Relaxed structures from a DFT study of these cases:
- C on O's site with added H near the interface of amorphous SiO2 on amorphous InGaZnO4 (model 2)
- C on O's site near the interface of amorphous SiO2 on amorphous InGaZnO4 (model 2)

They can include metastable forms and reference structures, such as a clean host or a free molecule. Learned potentials proposed many of the starting structures, and made any amorphous part.

A periodic cell (CGa20HIn20O149Si35Zn20, charge +5), relaxed in r2SCAN:
246
Lattice="11 0 0 0 11 0 0 0 26.7144" pbc="T T T"
O 4.886 3.278 0.001
O 3.843 9.113 0.184
Zn 10.588 3.359 0.335
O 6.684 1.232 0.536
O 7.444 3.66 0.52
O 6.78 6.737 0.625
Zn 5.681 10.613 0.8
O 7.008 9.282 0.946
O 9.791 10.481 0.967
Ga 2.709 10.506 1.102
Zn 2.808 7.629 1.208
Zn 2.493 2.81 1.326
O 10.076 7.736 1.28
Zn 0.05 0.802 1.402
Zn 8.368 0.791 1.384
Zn 0.151 6.121 1.366
O 0.977 4.141 1.683
O 4.018 6.271 1.734
O 1.605 9.181 1.796
O 9.667 2.362 1.922
O 1.845 1.034 1.98
O 9.134 5.297 2.004
O 4.284 10.944 2.007
In 8.883 9.069 2.307
In 5.851 6.663 2.477
In 7.943 3.497 2.633
O 1.392 6.702 2.83
O 3.316 3.266 3.027
In 2.887 5.312 3.244
O 8.423 10.954 3.263
In 0.038 3.482 3.402
O 7.614 7.649 3.356
Ga 1.296 8.444 3.548
O 6.67 2.126 3.555
O 6.835 5.148 3.608
Ga 8.697 6.037 3.693
Ga 4.421 10.339 3.722
Zn 2.257 1.486 3.855
Zn 4.896 2.626 3.946
O 10.659 9.407 3.982
O 3.247 8.98 4.09
Zn 10.144 0.381 4.322
O 0.485 1.765 4.433
O 9.372 4.195 4.371
O 4.468 6.389 4.423
O 6.036 10.111 4.527
Ga 7.241 0.68 4.617
O 3.908 0.906 4.593
O 1.642 4.583 5.026
O 9.717 6.92 5.027
Zn 6.895 8.451 5.031
Ga 5.853 5.271 5.292
O 1.52 7.655 5.346
Ga 3.391 7.655 5.422
O 8.854 1.244 5.587
O 4.637 3.823 5.573
Ga 9.991 8.701 5.602
In 0.364 5.994 6.03
O 8.291 9.317 6.066
Ga 2.881 3.82 6.222
O 6.643 6.845 6.168
O 7.252 4.356 6.261
O 6.372 1.181 6.37
In 9.277 3.202 6.356
H 2.455 9.886 6.476
O 0.403 10.847 6.546
In 4.415 0.632 6.649
O 2.71 2.023 6.793
O 3.943 7.061 7.039
C 0.151 9.653 7.003
O 3.277 9.856 6.984
Ga 8.048 5.897 7.122
O 9.755 5.096 7.154
Zn 6.379 2.999 7.347
Zn 8.117 0.684 7.385
Ga 1.031 1.457 7.455
O 0.065 2.957 7.525
O 2.849 4.447 7.944
Ga 8.006 8.906 7.882
O 1.093 6.402 7.96
Zn 5.606 7.135 8.041
O 8.169 2.499 8.13
O 8.868 7.33 8.134
O 0.656 9.275 8.088
Ga 2.914 6.305 8.372
O 8.66 10.403 8.628
O 4.378 0.687 8.73
O 6.32 8.792 8.654
Zn 3.424 2.759 8.782
Zn 0.11 4.644 8.82
O 7.032 5.675 8.809
O 5.418 3.235 8.979
O 1.509 0.892 9.143
In 2.903 10.163 9.122
Ga 0.539 7.71 9.402
O 4.407 6.2 9.602
O 2.469 7.878 9.641
Ga 8.689 6.124 9.799
Ga 8.54 2.625 9.936
Ga 5.688 4.829 9.861
O 10.556 6.266 9.963
O 9.911 1.444 10.185
Zn 9.63 10.542 10.284
O 9.023 4.328 10.423
In 5.2 1.44 10.538
Ga 0.656 1.855 10.528
O 0.904 3.72 10.63
O 3.496 2.637 10.706
In 6.71 8.922 10.7
O 10.934 9.054 10.671
O 7.216 2.03 11.108
O 7.957 7.165 11.134
O 3.221 10.46 11.102
Ga 3.599 7.179 11.197
O 5.787 10.665 11.461
Ga 2.556 3.907 11.592
O 5.968 4.785 11.64
O 8.414 9.797 11.662
Zn 10.387 4.722 11.876
O 5.261 7.913 11.88
In 1.391 9.998 11.951
O 0.849 1.048 12.144
O 3.034 5.625 12.053
In 9.59 8.1 12.368
O 2.663 8.211 12.474
Zn 6.952 3.407 12.622
In 7.346 0.371 12.708
O 10.723 6.406 12.694
In 6.713 6.368 12.809
In 4.22 9.692 12.949
O 2.429 3.466 13.35
Zn 1.294 7.107 13.404
O 6.028 1.989 13.506
O 8.033 4.758 13.518
O 10.294 3.54 13.552
O 0.254 9.02 13.557
O 8.988 0.769 13.795
O 8.105 7.587 13.827
In 0.824 2.128 13.922
O 2.376 10.488 13.923
In 3.372 5.079 14.233
O 5.612 10.614 14.196
O 5.198 6.227 14.34
Si 9.148 4.145 14.572
Si 1.096 9.886 14.702
Si 5.501 1.139 14.812
Si 9.448 0.03 15.138
O 0.105 0.119 15.081
O 2.106 6.516 15.121
O 4.004 1.578 15.201
O 8.855 9.547 15.216
O 8.316 3.036 15.394
Si 8.11 8.139 15.365
O 3.975 8.246 15.554
O 1.539 2.575 15.729
O 9.825 5.106 15.693
Si 5.239 7.226 15.671
O 6.54 8.139 15.76
O 1.429 8.945 15.95
O 6.494 1.316 16.071
Si 2.512 7.76 16.133
Si 3.054 2.464 16.163
O 3.79 4.018 16.15
O 9.055 0.769 16.495
Si 7.939 1.923 16.505
O 8.887 7.328 16.489
O 5.022 6.224 16.909
Si 9.405 5.909 17.056
Si 4.629 4.743 17.418
O 3.114 1.933 17.661
O 5.948 3.911 17.715
O 2.637 7.433 17.679
O 8.218 5.159 17.847
O 8.022 2.505 17.992
O 10.589 6.203 18.109
O 0.738 0.745 18.423
Si 7.398 3.91 18.448
O 3.716 4.764 18.719
Si 2.007 1.724 18.817
O 1.391 3.14 19.279
Si 2.644 7.841 19.257
O 9.864 9.754 19.264
O 3.031 9.387 19.488
Si 10.861 0.013 19.588
Si 10.872 6.519 19.688
O 1.19 7.437 19.807
O 2.9 1.024 19.975
O 7.331 3.933 20.042
O 3.735 6.975 20.062
Si 3.804 5.378 20.23
O 9.95 1.09 20.416
O 9.712 7.392 20.415
O 0.05 5.095 20.456
Si 2.571 10.543 20.533
Si 1.207 3.977 20.644
Si 9.306 8.944 20.595
O 0.974 10.445 20.637
O 2.573 4.747 21.047
O 5.164 5.045 20.98
O 7.718 8.986 20.971
Si 6.584 4.434 21.371
Si 9.422 0.519 21.843
O 0.932 2.894 21.821
O 9.836 9.902 21.864
O 7.802 0.468 21.981
O 3.2 10.411 21.999
O 7.484 5.56 22.076
Si 7.277 9.93 22.233
O 5.686 9.8 22.33
O 6.339 3.195 22.385
O 10.082 1.416 23.021
Si 4.452 10.594 22.963
O 4.901 1.115 23.244
Si 0.475 2.214 23.181
O 9.014 7.318 23.349
O 9.717 4.906 23.355
Si 8.364 5.832 23.379
Si 5.563 2.526 23.593
O 7.861 9.585 23.733
O 1.504 1.182 23.951
O 4.29 3.443 24.118
O 0.486 3.381 24.33
O 1.066 5.953 24.271
Si 8.992 8.598 24.32
Si 10.877 4.86 24.436
O 4.026 9.97 24.41
O 7.548 5.503 24.725
O 10.425 9.166 24.758
O 6.562 2.414 24.896
O 3.318 7.401 24.868
Si 2.205 6.331 25.348
Si 4.191 8.687 25.341
O 5.764 8.314 25.425
Si 1.487 1.21 25.555
Si 3.713 3.557 25.592
O 8.368 8.015 25.772
O 2.925 4.939 25.859
O 10.311 4.968 26.025
O 2.679 2.318 26.084
O 1.765 10.742 26.221
O 0.161 1.705 26.347
Si 6.4 2.655 26.476
Si 6.937 8.132 26.494
In 8.32 5.528 26.589
O 1.439 7.032 26.624
In 0.082 8.995 26.646

A periodic cell (CGa20HIn20O149Si35Zn20, charge +5), relaxed in r2SCAN:
246
Lattice="11 0 0 0 11 0 0 0 26.7144" pbc="T T T"
O 4.885 3.317 0.028
O 3.894 9.21 0.171
Zn 10.61 3.406 0.338
O 7.455 3.659 0.532
O 6.639 1.234 0.577
O 6.808 6.729 0.629
Zn 5.653 10.581 0.829
O 7.036 9.299 0.922
O 9.801 10.526 0.971
Ga 2.703 10.582 1.117
Zn 2.845 7.719 1.189
O 10.116 7.801 1.334
Zn 8.355 0.811 1.362
Zn 0.055 0.867 1.377
Zn 2.528 2.921 1.371
Zn 0.179 6.174 1.449
O 0.972 4.193 1.647
O 3.986 6.345 1.712
O 1.641 9.215 1.806
O 9.687 2.381 1.923
O 1.852 1.115 1.979
O 9.212 5.323 1.976
O 4.271 10.929 2.062
In 8.882 9.121 2.332
In 5.86 6.638 2.486
In 7.993 3.503 2.646
O 1.338 6.738 3.008
O 3.286 3.385 3.1
O 8.36 0.014 3.246
O 7.622 7.69 3.344
In 0.105 3.538 3.392
In 2.983 5.493 3.386
O 6.638 2.2 3.579
O 6.984 5.147 3.583
Ga 1.255 8.53 3.562
Ga 8.73 6.084 3.652
Ga 4.358 10.346 3.779
Zn 2.235 1.518 3.879
Zn 4.863 2.694 3.979
O 10.591 9.499 3.963
Zn 10.091 0.454 4.303
O 4.71 6.324 4.304
O 3.079 9.106 4.258
O 0.465 1.812 4.448
O 9.468 4.244 4.389
Ga 7.175 0.72 4.6
O 3.893 0.963 4.6
O 5.989 10.126 4.556
Zn 6.905 8.47 5.016
O 1.676 4.674 5.089
O 9.639 6.968 5.06
Ga 5.926 5.276 5.252
O 1.179 7.939 5.476
O 8.803 1.291 5.573
Ga 10.042 8.752 5.62
O 4.676 3.841 5.699
In 0.313 6.037 5.976
Ga 2.874 8.472 6.024
O 8.285 9.355 6.094
O 6.647 6.884 6.23
In 9.27 3.24 6.346
Ga 2.897 3.895 6.271
O 7.289 4.398 6.262
O 6.317 1.212 6.367
In 4.354 0.646 6.646
O 0.261 10.956 6.656
O 2.672 2.086 6.8
O 3.706 7.098 6.915
C 0.053 9.751 7.087
O 3.261 9.913 7.127
O 9.759 5.127 7.172
Ga 8.073 5.961 7.154
Zn 8.067 0.688 7.329
Zn 6.332 3.044 7.3
Ga 1.027 1.484 7.492
O 0.015 2.957 7.618
Zn 5.412 7.276 7.78
O 1.041 6.474 7.909
Ga 7.98 8.914 7.882
O 2.745 4.478 8.03
O 8.14 2.505 8.111
O 8.932 7.402 8.213
O 0.564 9.362 8.175
Ga 2.86 6.337 8.389
O 6.285 8.702 8.636
O 4.388 0.882 8.736
Zn 0.196 4.658 8.736
O 8.367 10.471 8.747
Zn 3.369 2.766 8.785
O 7.183 5.62 8.838
O 5.396 3.362 8.973
O 1.576 0.941 9.186
In 3.04 10.294 9.188
Ga 0.46 7.703 9.349
O 4.477 6.314 9.526
O 2.393 7.776 9.702
Ga 5.744 4.96 9.82
Ga 8.749 6.029 9.835
Ga 8.64 2.609 9.863
O 10.598 6.184 9.983
H 6.756 10.898 10.009
O 9.937 1.36 10.185
Zn 9.595 10.459 10.241
In 5.28 1.75 10.488
Ga 0.665 1.822 10.563
O 9 4.258 10.56
O 3.453 2.621 10.734
O 0.885 3.684 10.688
In 6.667 8.646 10.666
O 10.872 9 10.702
O 6.091 10.761 10.721
O 7.32 2.03 11.074
O 7.961 7.033 11.196
Ga 3.541 7.174 11.175
O 3.32 10.278 11.198
Ga 2.535 3.904 11.601
O 5.997 4.764 11.613
O 8.321 9.676 11.631
Zn 10.429 4.647 11.895
In 1.391 9.931 11.923
O 3.13 5.58 12.035
O 5.194 7.92 11.953
O 0.86 0.978 12.167
In 9.55 8.053 12.39
In 7.327 0.316 12.548
Zn 7.12 3.406 12.509
O 2.551 8.089 12.533
O 10.636 6.331 12.757
In 6.724 6.274 12.87
In 4.047 9.414 13.248
O 6.014 1.992 13.3
O 2.363 3.488 13.363
Zn 1.184 7.028 13.469
O 0.183 8.999 13.536
O 10.265 3.433 13.573
O 8.012 4.687 13.634
O 8.818 0.529 13.865
In 0.834 2.071 13.942
O 8.066 7.546 13.871
O 5.567 10.644 13.886
O 2.296 10.437 13.98
In 3.37 5.063 14.219
O 5.177 6.236 14.349
Si 5.472 1.157 14.603
Si 9.175 4.066 14.631
Si 0.983 9.845 14.709
O 0.015 0.085 15.108
O 3.993 1.594 15.056
O 2.088 6.466 15.143
Si 9.365 10.872 15.209
Si 8.053 8.027 15.432
O 3.9 8.277 15.439
O 9 9.319 15.415
O 8.411 2.948 15.503
Si 5.193 7.263 15.649
O 1.567 2.541 15.737
O 9.898 5.061 15.696
O 6.456 8.233 15.716
O 6.448 1.266 15.874
O 1.323 8.874 15.934
Si 3.097 2.442 16.12
O 3.832 4.002 16.137
Si 2.452 7.742 16.115
O 8.917 0.602 16.55
Si 7.855 1.804 16.498
O 8.54 7.023 16.565
O 4.905 6.303 16.893
Si 9.447 5.789 17.094
Si 4.703 4.765 17.371
O 6.142 4.109 17.47
O 3.197 1.864 17.599
O 2.658 7.48 17.653
O 7.77 2.284 18.02
O 8.574 4.821 18.027
O 10.638 6.347 18.03
O 0.796 0.732 18.387
Si 7.415 3.793 18.442
Si 2.079 1.702 18.765
O 3.933 4.66 18.755
O 1.48 3.134 19.202
Si 2.698 7.846 19.244
O 9.919 9.75 19.243
O 3.097 9.383 19.485
Si 10.915 0.012 19.561
Si 10.917 6.542 19.64
O 1.257 7.425 19.807
O 2.965 1.018 19.936
O 7.123 3.856 20
O 3.816 6.953 19.968
Si 3.871 5.369 20.233
O 0.071 5.072 20.325
O 10.005 1.095 20.38
O 9.771 7.401 20.4
Si 2.628 10.548 20.518
Si 1.238 3.971 20.565
Si 9.36 8.954 20.586
O 1.032 10.45 20.606
O 2.576 4.782 20.971
O 7.773 9 20.959
O 5.144 5.097 21.141
Si 6.571 4.425 21.398
Si 9.484 0.534 21.82
O 0.978 2.894 21.75
O 9.899 9.917 21.843
O 7.865 0.482 21.962
O 7.578 5.52 21.995
O 3.243 10.424 21.984
Si 7.329 9.95 22.22
O 5.735 9.839 22.296
O 6.378 3.205 22.437
Si 4.497 10.614 22.947
O 10.148 1.444 22.983
Si 0.541 2.245 23.142
O 4.918 1.139 23.231
O 9.786 4.933 23.293
Si 8.412 5.821 23.331
O 9.017 7.327 23.317
Si 5.573 2.538 23.629
O 7.898 9.596 23.721
O 1.553 1.217 23.943
O 4.3 3.458 24.14
O 0.57 3.43 24.266
O 1.084 6.008 24.287
Si 9.009 8.587 24.316
Si 10.915 4.887 24.407
O 4.076 9.979 24.383
O 7.588 5.471 24.667
O 10.441 9.152 24.758
O 6.552 2.403 24.938
O 3.315 7.448 24.91
Si 4.225 8.719 25.344
Si 2.208 6.37 25.385
O 5.784 8.298 25.429
Si 1.497 1.26 25.552
Si 3.716 3.59 25.612
O 8.384 7.989 25.76
O 2.935 4.975 25.867
O 10.307 4.966 25.968
O 2.68 2.36 26.107
O 1.766 10.79 26.229
O 0.15 1.752 26.305
Si 6.387 2.659 26.516
Si 6.96 8.126 26.5
In 8.327 5.511 26.556
O 1.442 7.062 26.667
In 0.076 9.028 26.658

A periodic cell (CGa20HIn20O149Si35Zn20, charge +5), relaxed in r2SCAN:
246
Lattice="11 0 0 0 11 0 0 0 26.7144" pbc="T T T"
O 6.877 1.296 0.112
O 1.181 6.954 0.063
O 3.552 9.131 0.158
Zn 10.776 3.452 0.546
O 7.238 3.769 0.55
O 6.652 6.784 0.653
O 9.508 10.588 0.733
O 6.651 9.381 0.776
Zn 5.669 10.997 0.797
Ga 2.473 10.493 1.142
Zn 2.683 7.666 1.161
O 9.811 7.994 1.422
Zn 10.915 6.415 1.633
Zn 2.557 2.448 1.673
O 3.831 6.291 1.665
O 4.101 0.142 1.851
O 1.179 4.013 1.877
O 9.117 5.428 1.908
O 1.463 9.113 1.893
Zn 10.411 0.661 2.09
O 9.777 2.534 2.051
In 8.361 9.366 2.099
O 1.443 0.862 2.237
In 5.649 6.696 2.476
In 8.033 3.588 2.634
O 3.62 3.299 2.969
In 2.788 5.19 3.086
O 1.184 6.663 3.145
O 7.294 7.879 3.227
Ga 8.529 6.436 3.412
O 8.986 10.934 3.369
In 0.216 3.234 3.542
O 6.944 5.264 3.534
Ga 4.572 10.377 3.529
O 6.725 2.293 3.589
Ga 1.534 8.458 3.672
O 6.39 10.405 3.728
O 3.454 8.892 3.81
Zn 1.94 0.516 4.126
Zn 4.859 2.529 4.169
O 4.549 6.338 4.327
O 9.667 4.232 4.423
Ga 7.434 0.834 4.464
O 9.701 7.261 4.483
O 3.822 0.701 4.635
O 0.797 9.899 4.801
O 0.652 1.731 4.877
O 1.692 4.577 4.958
Zn 7.027 8.774 5.009
Zn 9.945 10.642 5.032
Ga 5.972 5.322 5.226
In 0.089 6 5.224
Ga 3.861 7.764 5.387
O 1.861 7.614 5.54
O 8.886 1.29 5.647
O 4.729 3.94 5.689
O 5.203 9.075 5.912
O 6.847 6.865 6.03
O 8.513 9.612 5.998
O 6.313 1.1 6.221
In 9.146 3.308 6.324
Ga 2.995 4.228 6.283
O 7.282 4.343 6.259
Ga 1.314 9.143 6.494
In 4.541 0.042 6.553
Ga 1.029 2.093 6.618
O 2.794 2.436 6.881
O 9.814 5.436 6.902
O 4.194 6.754 6.971
Zn 6.25 2.923 7.197
Ga 8.011 5.936 7.183
O 2.816 9.89 7.212
O 0.531 0.361 7.319
Zn 7.966 0.565 7.358
Zn 5.833 7.815 7.431
O 10.874 3.095 7.53
Ga 9.063 8.906 7.586
O 10.946 8.63 7.653
O 2.183 5.008 7.801
O 8.058 2.408 8.115
Zn 0.237 4.815 8.32
O 8.304 7.45 8.343
Ga 3.18 6.413 8.43
C 0.778 0.328 8.554
O 4.47 0.58 8.61
Zn 3.434 2.437 8.696
O 8.409 10.229 8.725
O 5.276 3.268 8.824
O 7.297 5.269 8.88
O 5.462 8.669 9.047
H 0.444 10.442 9.094
O 1.403 1.234 9.168
O 2.275 7.84 9.187
In 3.627 9.638 9.171
Ga 0.43 7.843 9.334
O 10.637 6.227 9.495
Ga 5.759 4.758 9.794
O 4.319 5.997 9.827
Ga 8.504 2.646 9.875
Ga 8.779 5.944 9.855
O 9.857 1.409 10.188
Zn 9.449 10.55 10.338
In 5.262 1.336 10.441
In 6.883 8.765 10.521
O 3.551 2.52 10.636
O 9.161 4.222 10.569
O 10.928 9.113 10.604
Ga 0.474 1.969 10.764
O 0.994 3.687 10.935
O 3.264 10.459 11
O 7.199 1.99 11.076
O 8.118 7.049 11.174
O 5.858 10.545 11.369
Ga 4.002 6.83 11.484
O 6.017 4.753 11.615
Ga 2.708 3.718 11.696
O 8.422 9.671 11.727
In 1.478 9.942 11.845
Zn 10.491 4.593 11.999
O 5.52 7.802 12.017
O 0.806 0.933 12.198
O 2.835 8.09 12.227
O 3.099 5.45 12.301
O 10.907 6.389 12.412
In 9.669 8.039 12.423
Zn 6.927 3.32 12.604
In 7.32 0.263 12.718
In 4.335 9.623 12.806
In 6.887 6.252 12.861
Zn 1.501 6.948 13.23
O 2.646 3.19 13.439
O 0.395 8.9 13.444
O 8.093 4.585 13.546
O 6.048 1.913 13.56
O 10.392 3.441 13.678
O 8.973 0.622 13.814
O 2.475 10.358 13.818
O 8.329 7.366 13.925
In 0.929 2.011 13.99
O 5.663 10.515 14.15
O 5.29 6.074 14.348
In 3.457 4.883 14.36
Si 9.182 4.008 14.647
Si 1.19 9.775 14.608
Si 5.545 1.012 14.841
O 0.177 10.998 15.002
O 2.171 6.418 15.065
Si 9.514 10.901 15.134
O 4.056 1.383 15.321
O 9.003 9.385 15.251
Si 8.208 8.001 15.425
O 8.355 2.905 15.468
O 4.051 8.107 15.548
Si 5.322 7.099 15.652
O 6.609 8.045 15.686
O 1.608 2.474 15.804
O 9.798 5.022 15.757
O 1.507 8.855 15.869
O 6.565 1.13 16.086
Si 2.569 7.658 16.091
Si 3.12 2.323 16.243
O 3.898 3.858 16.197
O 9.147 0.641 16.502
Si 7.989 1.761 16.547
O 8.844 7.208 16.647
O 5.137 6.094 16.903
Si 9.37 5.767 17.152
Si 4.67 4.653 17.468
O 2.643 7.391 17.655
O 3.124 1.86 17.759
O 5.908 3.765 17.906
O 8.2 4.965 17.915
O 8.002 2.318 18.045
O 10.547 6.043 18.209
O 0.68 0.719 18.429
Si 7.398 3.72 18.552
O 3.604 4.791 18.638
Si 1.941 1.7 18.852
Si 2.575 7.842 19.223
O 1.329 3.13 19.283
O 9.769 9.721 19.264
O 2.976 9.385 19.468
Si 10.787 10.971 19.575
O 1.099 7.486 19.739
Si 10.84 6.487 19.752
O 2.788 1.012 20.048
O 3.603 6.961 20.085
O 7.377 3.727 20.155
Si 3.767 5.369 20.157
O 9.889 1.067 20.394
O 9.659 7.361 20.454
Si 2.482 10.507 20.54
O 0.126 5.115 20.587
Si 9.226 8.915 20.607
O 0.886 10.371 20.617
Si 1.231 3.93 20.685
O 5.25 5.135 20.662
O 7.631 8.963 20.972
O 2.657 4.619 21.051
Si 6.477 4.371 21.331
Si 9.328 0.512 21.813
O 0.937 2.801 21.818
O 7.705 0.469 21.929
O 9.741 9.898 21.865
O 3.088 10.387 22.012
O 7.345 5.452 22.127
Si 7.161 9.939 22.201
O 5.856 3.224 22.284
O 5.571 9.811 22.305
O 9.966 1.435 22.992
Si 4.33 10.559 22.99
Si 0.397 2.18 23.179
O 8.836 7.311 23.343
O 4.81 1.052 23.372
O 9.553 4.868 23.4
Si 8.216 5.808 23.412
Si 5.257 2.572 23.597
O 7.729 9.623 23.718
O 1.303 1.115 24.054
O 3.897 3.296 24.196
O 0.434 3.386 24.272
Si 8.817 8.59 24.317
O 0.849 5.953 24.358
O 3.838 9.893 24.387
Si 10.715 4.8 24.478
O 6.39 2.745 24.777
O 7.402 5.554 24.769
O 10.239 9.171 24.772
O 3.031 7.35 24.975
O 5.489 8.169 25.386
Si 3.942 8.638 25.358
Si 1.955 6.261 25.483
Si 1.112 1.199 25.652
Si 3.399 3.431 25.707
O 8.147 8.063 25.761
O 10.157 4.827 26.044
O 2.684 4.859 25.958
O 10.669 1.756 26.21
O 2.314 2.252 26.281
Zn 8.816 1.022 26.43
Si 6.28 2.786 26.384
Si 6.682 8.124 26.437
O 1.386 10.752 26.36
In 8.221 5.564 26.606
O 4.679 3.077 26.708
In 10.859 9.065 26.688

A periodic cell (CGa20HIn20O149Si35Zn20, charge +7), relaxed in r2SCAN:
246
Lattice="11 0 0 0 11 0 0 0 26.7144" pbc="T T T"
O 3.909 9.204 0.105
Zn 10.48 3.314 0.315
O 6.516 1.135 0.528
O 7.385 3.521 0.5
O 6.62 6.664 0.562
O 6.922 9.228 0.824
Zn 5.523 10.509 0.807
O 9.748 10.46 0.913
Zn 2.922 7.721 1.02
Zn 10.934 5.989 1.054
Ga 2.671 10.61 1.128
Zn 8.282 0.823 1.242
Zn 10.979 0.844 1.391
Zn 2.465 2.968 1.353
O 0.853 4.217 1.606
O 10.344 7.844 1.64
O 1.651 9.143 1.677
O 9.063 5.376 1.806
O 3.819 6.306 1.776
O 9.583 2.299 1.868
O 1.791 1.103 1.967
In 8.648 9.12 2.145
O 4.194 10.788 2.133
In 5.755 6.599 2.452
In 7.94 3.457 2.641
Ga 0.632 8.335 2.987
O 8.247 0 3.149
O 3.192 3.421 3.082
O 7.529 7.715 3.275
O 6.523 2.198 3.535
In 0.199 3.614 3.46
O 6.912 5.136 3.529
In 2.926 5.55 3.512
Ga 8.632 6.071 3.52
O 1.158 6.749 3.711
O 10.488 9.569 3.844
Zn 2.175 1.459 3.87
Ga 4.21 10.233 3.874
Zn 4.758 2.709 3.989
Zn 9.969 0.561 4.103
O 9.399 4.227 4.225
O 4.702 6.39 4.32
O 0.402 1.8 4.408
O 3.092 8.912 4.413
Ga 7.075 0.715 4.52
O 5.914 10.124 4.545
O 3.816 0.933 4.616
O 9.598 6.992 4.846
Zn 6.684 8.438 5.002
O 1.611 4.532 5.07
Ga 9.608 8.787 5.239
Ga 5.915 5.327 5.279
O 8.752 1.301 5.472
O 4.615 3.923 5.685
In 0.355 6.17 5.757
O 6.81 6.867 6.125
Ga 3.183 8.238 6.109
O 8.133 9.459 6.063
O 7.32 4.364 6.205
O 6.287 1.23 6.305
In 9.296 3.235 6.263
Ga 2.854 3.919 6.325
In 4.366 0.585 6.646
O 10.845 8.758 6.625
O 1.841 7.096 6.815
O 0.396 10.896 6.754
O 2.756 2.126 6.898
O 9.898 5.166 6.934
Ga 8.173 5.913 7.035
O 4.297 7.078 7.056
O 3.33 9.833 7.111
Zn 7.963 0.739 7.232
Zn 6.338 3.059 7.261
C 0.403 9.708 7.261
Ga 1.083 1.502 7.505
O 0.001 2.913 7.547
Ga 8.088 8.905 7.843
O 2.491 4.602 8.05
O 8.161 2.492 8.074
Zn 5.838 7.154 8.137
O 8.923 7.353 8.106
Ga 3.045 6.401 8.26
H 9.723 10.718 8.347
O 0.878 9.456 8.419
O 8.809 10.499 8.574
O 4.521 0.754 8.734
O 6.489 8.886 8.723
Zn 3.444 2.732 8.827
Zn 0.342 4.46 8.769
O 7.191 5.649 8.777
O 5.377 3.333 8.877
In 3.05 10.263 9.126
O 1.699 1.054 9.183
O 10.831 6.242 9.443
O 4.55 6.215 9.61
O 2.479 7.625 9.639
Ga 0.635 7.834 9.621
Ga 8.896 6.118 9.71
Ga 5.809 4.836 9.823
Ga 8.628 2.644 9.852
O 10.009 1.421 10.085
O 9.268 4.324 10.299
In 5.334 1.444 10.542
Ga 0.744 1.834 10.575
O 3.634 2.621 10.748
O 1.008 3.672 10.698
Zn 9.669 10.692 10.719
In 6.806 8.847 10.772
O 10.923 9.07 10.82
O 7.34 2.016 11.064
O 8.152 7.112 11.097
O 3.273 10.404 11.107
Ga 3.717 7.059 11.194
O 5.855 10.625 11.467
Ga 2.67 3.855 11.64
O 6.11 4.728 11.594
O 8.444 9.74 11.792
Zn 10.484 4.6 11.907
O 5.378 7.835 11.928
In 1.487 9.945 12.016
O 3.163 5.554 12.121
O 0.785 0.949 12.162
O 10.937 6.396 12.344
O 2.766 8.149 12.417
In 9.666 8.025 12.464
Zn 7.034 3.334 12.612
In 7.325 0.302 12.823
In 6.801 6.275 12.814
In 4.295 9.602 12.975
O 2.481 3.387 13.38
Zn 1.409 7.003 13.351
O 6.035 1.96 13.496
O 8.129 4.673 13.485
O 10.385 3.506 13.576
O 0.352 8.887 13.605
O 9.052 0.73 13.769
In 0.883 2.058 13.949
O 8.213 7.431 13.862
O 2.431 10.407 13.946
O 5.645 10.592 14.215
In 3.442 4.992 14.285
O 5.28 6.129 14.342
Si 9.213 4.088 14.588
Si 1.155 9.798 14.745
Si 5.508 1.127 14.829
O 0.146 0.035 15.071
O 2.14 6.452 15.093
O 8.883 9.482 15.116
Si 9.49 10.968 15.117
O 4.01 1.536 15.216
O 8.4 2.962 15.392
Si 8.161 8.073 15.375
O 4.022 8.152 15.52
O 9.845 5.102 15.681
Si 5.299 7.146 15.661
O 6.581 8.092 15.707
O 1.552 2.528 15.759
O 1.501 8.886 16
O 6.525 1.304 16.06
Si 2.564 7.675 16.132
Si 3.067 2.416 16.2
O 3.818 3.961 16.177
O 9.063 0.67 16.477
Si 7.986 1.864 16.509
O 8.921 7.311 16.537
O 5.091 6.158 16.907
Si 9.429 5.87 17.075
Si 4.675 4.687 17.439
O 3.123 1.876 17.688
O 5.982 3.831 17.711
O 2.7 7.319 17.667
O 8.238 5.099 17.835
O 8.081 2.446 17.988
O 10.615 6.147 18.12
O 0.712 0.724 18.421
Si 7.432 3.843 18.447
O 3.747 4.721 18.723
Si 1.989 1.688 18.828
Si 2.676 7.785 19.235
O 1.394 3.116 19.275
O 9.82 9.732 19.268
O 3.041 9.342 19.414
Si 10.845 10.971 19.583
Si 10.894 6.485 19.696
O 1.221 7.39 19.784
O 2.867 0.975 19.988
O 7.342 3.851 20.036
O 3.763 6.94 20.067
Si 3.815 5.342 20.232
O 9.966 1.049 20.445
O 9.742 7.364 20.423
O 0.054 5.066 20.477
Si 2.559 10.468 20.483
Si 1.214 3.95 20.641
Si 9.313 8.907 20.609
O 0.965 10.346 20.589
O 2.578 4.721 21.045
O 5.167 4.984 20.977
O 7.731 8.926 21.011
Si 6.597 4.397 21.347
O 0.936 2.87 21.819
Si 9.438 0.473 21.869
O 9.85 9.856 21.887
O 3.199 10.301 21.94
O 7.821 0.414 22.035
O 7.502 5.567 21.976
O 5.701 9.767 22.347
Si 7.293 9.877 22.264
O 6.378 3.211 22.428
Si 4.443 10.587 22.882
O 10.097 1.379 23.044
O 4.848 1.129 23.088
Si 0.477 2.197 23.175
O 9.643 4.809 23.35
Si 8.324 5.781 23.318
O 9.035 7.237 23.38
Si 5.516 2.502 23.551
O 7.856 9.499 23.776
O 1.519 1.184 23.958
O 4.236 3.407 24.093
O 0.482 3.376 24.327
O 0.972 5.968 24.277
Si 8.982 8.508 24.349
Si 10.819 4.831 24.408
O 4.019 10.018 24.358
O 7.413 5.463 24.613
O 10.416 9.075 24.786
O 6.457 2.316 24.892
O 3.196 7.476 24.89
Si 4.18 8.72 25.249
Si 2.132 6.338 25.328
O 5.722 8.225 25.301
Si 1.453 1.242 25.555
Si 3.659 3.565 25.559
O 2.901 4.97 25.804
O 8.36 7.897 25.825
O 10.211 4.951 25.997
O 2.603 2.367 26.114
O 1.748 10.767 26.232
O 0.088 1.678 26.314
Si 6.854 8.038 26.41
Si 6.283 2.561 26.466
In 8.108 5.37 26.479
In 0.141 9.069 26.624
O 4.819 3.291 26.702
O 1.373 7 26.655
